Calculated properties

Crystal	Symmetry	System	Functional	Remark	Energy of formation [eV/atom]
Pd13Te3	Fd-3m	-	PET-OMAD-S (machine-learned potential)	-	-0.20
MoNbS₆V	Cm	-	optB88-vdW	doubtful: it includes the strain energy of another functional's geometry	-1.11
NbPd₇	I4/mmm	-	r2SCAN+SOC	doubtful: it includes the strain energy of another functional's geometry	-0.30
Mn2CoO6	P-31m	sheet, 1 layer	r2SCAN meta-GGA	doubtful: it includes the strain energy of another functional's geometry	-1.60
BaRh₆SrZn₄	P6/mmm	-	PET-OMat-S (machine-learned potential)	-	-0.31
Al₈HfMn₄Sc	P4/mmm	-	r2SCAN meta-GGA	doubtful	-0.35
Ag2GeSTe2	Cmc21	-	PET-OMat-S (machine-learned potential)	-	-0.11
Ge₃O₁₆SiSr₈	P1	-	HSE06 hybrid DFT	-	-2.76
LuSbI6	C2	sheet, 1 layer	optB88-vdW	doubtful: it includes the strain energy of another functional's geometry	-1.19
AlAs₂GaNi₁₀	I4/mmm	-	GGA-PBEsol	-	-0.36
ordered PbSe₀.₄Te₀.₆	I4/mmm	-	mBEEF	doubtful: it includes the strain energy of another functional's geometry	-0.45
Ge2BiSb3Te8	Pm	-	rev-vdW-DF2	-	-0.14
YAlCO	R-3m	-	MACE-MPA-0 (machine-learned potential)	-	-1.70
AuInSn2	R3m	-	GGA-PBEsol	-	-0.08
Ta4TiNb4	Fmmm	-	PET-MAD-S 1.6 (machine-learned potential)	-	0.01
As₃B₅Sb₂	C2	-	PET-MAD-S 1.6 (machine-learned potential)	-	0.09
Al₆CoCu₂Ru	P3m1	-	GGA-PBEsol	-	-0.40
MoTi₂Zn₂Zr	Cmmm	-	optB88-vdW	doubtful: it includes the strain energy of another functional's geometry	-0.18
Ag₅LaZn₇	C2	-	PET-OMAD-S (machine-learned potential)	-	-0.11
Ni₄PdPt₃	P4mm	-	MACE-MPA-0 (machine-learned potential)	-	-0.06
In₅Ti₂Zr	I4/mmm	-	HSE06 hybrid DFT	doubtful: it includes the strain energy of another functional's geometry	-0.28
MgSn₂Y	I4/mmm	-	GGA-PBEsol	-	-0.51
Ga₂La₃Ni₄	C2/m	-	PET-OMat-S (machine-learned potential)	-	-0.50
MgCd2S3	Cmc21	-	PET-OMAD-S (machine-learned potential)	-	-0.90
Ni₈V	I4/mmm	-	r2SCAN meta-GGA	-	-0.09
Pb₆S₈Se₃Sn₆Te	Cm	-	GGA-PBEsol	-	-0.49
Ta2TiNb3Pt2	C2	-	HSE06 hybrid DFT	doubtful: it includes the strain energy of another functional's geometry	-0.58
CoCu₅Ni₂	R3m	-	GGA-PBEsol	-	0.03
Ga₃In₃Se₄Te₂	Cm	-	r2SCAN+D3(BJ)	-	-0.56
Ag₅In₂Sn	Pmmm	-	DFT-LDA	doubtful: it includes the strain energy of another functional's geometry	0.01
TaMo3C4	Pm-3m	-	PET-MAD-S 1.6 (machine-learned potential)	-	-0.10
S₄SnW	Cm	-	rMS-RPBEl	doubtful: it includes the strain energy of another functional's geometry	-0.14